Computed values

Task: estimate the ωB97M-V//ωB97X-D3(BJ) result for the homogeneous gas reaction SiH3N(CH3)2 + NH2 → SiH3N(CH2)(CH3) + NH3 (abstraction route).
Answer: molar reaction enthalpy Δ_rH at T = 298 K -65.8 kJ mol⁻¹, molar Gibbs energy change on reaction at 100 °C and a pressure of 1 bar -69.4 kJ mol⁻¹, molar Gibbs energy change on reaction at 200 °C and a pressure of 1 bar -70.5 kJ mol⁻¹, molar Gibbs energy change on reaction at 300 °C and a pressure of 1 bar -71.7 kJ mol⁻¹ and molar Gibbs energy change on reaction at 400 °C and a pressure of 1 bar -72.9 kJ mol⁻¹

Q: What does r2SCAN + harmonic transition-state theory give for an As dangling bond (backed by two Ga and one In) near the interface of Al2O3 on In0.5Ga0.5As(110) (1.0 Å into the In0.5Ga0.5As from interface 1, the upper (110) face of In0.5Ga0.5As against Al2O3, total charge 0, reaction: among the atoms of As• + HF, a step that breaks As-H and forms As-H) (remark: one path at one site in one model; a more direct path may be much lower; only H's modes are counted, with one too many at the saddle; no tunnelling; not checked against measurements)?
A: The ratio of reverse rate constants for H and D, k_r(H)/k_r(D), at 125 °C is 1.4 and the ratio of reverse rate constants for H and D, k_r(H)/k_r(D), at 400 °C is 1.2.

Task: estimate the DFT-r2SCAN result for vacancy-mediated germanium diffusion in Al3Ru2 (space group I4/mmm, No. 139) (replacing aluminum, with an aluminum-site vacancy as its partner).
Answer: q_Bader(Ge) at the transition state -0.34 e, m_Ge at the TS 0 Bohr magnetons, V_rel (saddle point) -5.8 Å³, minimum Ge-Ru distance at the transition state 2.48 Å and minimum Ge-Al distance at the transition state 2.57 Å

Task: estimate the ωB97M-V//ωB97X-D3(BJ) result for the vapor-phase conversion of RuOF4 and AlI3 into RuOF3I and AlFI2 by exchange of ligands.
Answer: Eckart transmission coefficient for the highest-energy transition state at 100 °C 1, Eckart transmission coefficient for the highest-energy transition state at 200 °C 1, Eckart transmission coefficient for the highest-energy transition state at 300 °C 1 and Eckart transmission coefficient for the highest-energy transition state at 400 °C 1

Task: estimate the LAK ΔSCF on r2SCAN geometries result for an O atom (of a hydroxyl; neighbours Ga at 1.85 Å (which has 5 O), Zn at 1.94 Å (4 O); H at 0.989 Å; 0.99 Å from the defect) at an O vacancy holding two H (charge +2; as one H on metal and a hydroxyl; the missing O was bonded to 3 Ga and 1 Zn; nearest metals Ga at 1.8 Å, Ga at 2.0 Å, Ga at 2.4 Å, Zn at 2.7 Å and Ga at 3.5 Å) in amorphous In-Ga-Zn oxide (In:Ga:Zn = 1:4:1) (remark: a learned potential made the glass; without the cell's charged background, about 0.2 eV higher per unit of positive charge).
Answer: O 1s BE shift vs. mean O BE of the defect-free film 1.01 eV

Task: estimate the DFT-r2SCAN result for Al-site-doped AlSb (F-43m) with 2.7×10²⁰ Cd atoms per cm³ (1.56% of that sublattice) (periodic neutral dopants, pristine r2SCAN+rVV10 cell) (remark: not checked against measurements).
Answer: average linear lattice strain if the cell were allowed to relax 0.069 %, fractional lattice constant change divided by dopant number density 2.56 Å³ and theoretical strain-only band gap change ΔE_g on doping 0.003 eV

Task: estimate the DFT-HSE06 result for a germanium atom occupying a zirconium lattice site next to a germanium atom occupying a zirconium lattice site in monoclinic ZrO2 (space group P2_1/c, No. 14) (charge +1, spin 1/2, about Ci symmetry, nucleus: Zr with 7 O at 2.02 to 2.72 Å, 2.72 Å from the atom with the most spin, mean of 2 alike).
Answer: e²qQ/h (⁹¹Zr) -56.7 MHz, η_Q 0.44, Voronoi spin population of the atom -0.002 electrons and N_d↑ − N_d↓ in the atom's PAW sphere -0.001 electrons

Q: What does DFT-HSE06 give for palladium at an interstitial site in zircon (ZrSiO4) (chemical potentials referenced to the elemental phases) (remark: a lower state may be missing; a hybrid suits this metal reservoir poorly; not checked against measurements)?
A: The energy of formation for net charge 0 with the electron chemical potential at the VBM is 5.01 eV, the energy of formation for net charge -2 with the electron chemical potential at the VBM is 15.92 eV and the energy of formation for net charge -3 with the electron chemical potential at the VBM is 22.38 eV.

Task: estimate the rev-vdW-DF2 result for RhCl(PF3)2* dissociation to Rh(PF3)2* + Cl* on Cl/Rh(211) with an initial coverage of 5.6 Cl atoms/nm² (A = 1.78 nm²) (remark: the saddle has no imaginary mode on a rigid slab).
Answer: r(Rh···Cl) of the scissile bond in the transition structure 3.34 Å, q_Bader(ads) at the TS -0.32 e and zero-point energy correction to the forward activation energy 0.00 eV

Q: What does DFT-r2SCAN give for the recoil ejection of MgF from the surface of MgO(100) with 2 F substituted for each O at 5.7 per nm², from the bare surface (MgF with its bridging ligands kicked collectively along the outward normal, 1 Mg–O + 3 Mg–F + 2 F–Mg bonds to the surface, Mg depth 0.16 Å below the top atom, cell area 1.41 nm², 0 K) (remark: not checked against measurements)?
A: The frozen-geometry removal energy E_rem of neutral MgF is 10.09 eV.

Task: estimate the r2SCAN+rVV10 result for an orthorhombic (Pca2_1) HfO2(001) ferroelectric capacitor with W(110) electrodes at zero bias (8 cation planes thick, bcc W strained to fit the film, abrupt single-domain model, polarization counted from cubic fluorite, with 1 O added for each outermost cation at its top interface, polarized toward the top interface) (remark: not checked against measurements).
Answer: fraction of the bulk out-of-plane polarization retained at the center of the film 99 %

Task: estimate the PBE0-D4//rev-vdW-DF2 result for solid Mo(C13H28N3)(NtBu)2Cl (C13H28N3 has SMILES CC(C)N=C([N-]C(C)C)N(C(C)C)C(C)C) (molecular crystal, space group P-1, 2 formula units per primitive cell, hypothetical packing copied from the W analogue) (remark: the same calculation in rev-vdW-DF2 missed its lab check on differences between like compounds).
Answer: ΔE_sub (static, no vibrations) 114.8 kJ mol⁻¹, ΔH_subl at 298 K (est., static energy less 2RT) 109.9 kJ mol⁻¹ and DFT-D4 dispersion term in the electronic sublimation energy 129.4 kJ mol⁻¹

Task: estimate the ωB97M-V/SMD//B3LYP-D4 result for the cleavage of the Si–Si bond in the Si cluster model Si(OH)3-SiH2F by HF in water (3 added explicit waters, c(etchant) = 1 mol/L, along the associative path) (remark: this method missed its lab check).
Answer: E_el(product complex) − E_el(separated reactants) -181.0 kJ mol⁻¹

Q: What does DFT-r2SCAN give for a Zn atom (bonded to 4 O; 3.97 Å from the defect) (the higher in coupling of 2 such) at an O vacancy (charge 0; the missing O was bonded to 1 Ga and 3 Zn; nearest metals Zn at 1.4 Å, Zn at 1.8 Å, Zn at 1.9 Å, Ga at 3.0 Å and Zn at 3.4 Å) in amorphous Ga-Zn oxide (Ga:Zn = 1:5) (remark: such values missed their lab check; a learned potential made the glass; includes a lasting rearrangement of the glass)?
A: The ⁶⁷Zn quadrupole coupling constant (C_Q) is -11.5 MHz and the asymmetry parameter η of the electric field gradient tensor is 0.75.

Q: What does r2SCAN+rVV10 give for AlN(0001) with a 3:4 F:top-layer Al ratio, after substitution of 6.0 N nm⁻² by 3 F apiece (cell area 1.00 nm²) (remark: a rebuilt layer, which a real surface needn't reach; the polar slab has an unscreened field)?
A: The vacuum potential energy step change from the unmodified surface, relative to the deep-slab potential is 0.02 eV.

Task: estimate the LC-ωPBE-D3(BJ)/SMD//B3LYP-D4 result for Si-C bond oxidation of SiF3-CH2SiH3 (cluster model for SiC or SiCO) by aqueous H2SO5 (3 extra explicit H2O, preassociated etchant at 1 mol/L, multistep oxidation) (remark: this method missed its lab check; the change with temperature is unreliable; B3LYP-D4 and ωB97M-V disagree, so the saddle may be misplaced).
Answer: decadic logarithm of the Eyring–Polanyi rate per bond in s⁻¹ at 80 °C with the pre-formed etchant complex at 1 mol dm⁻³ -13.5 and decadic logarithm of the Eyring–Polanyi rate per bond in s⁻¹ at 130 °C with the pre-formed etchant complex at 1 mol dm⁻³ -11.5